DFT-r2SCAN predicts that Sr2SiS4 [P21/m, monoclinic] has an average volume per atom of 24.6 Å³/atom.